Computed values

Crystal & Symmetry & Method & Largest lasting moment of a d shell in the paramagnet [μB] & Largest instantaneous moment of a d shell [μB] \\
\hline
iron silicide (FeSi$_2$) & P4$_2$/mnm & PBEsol+DMFT & 0.027 & 1.548 \\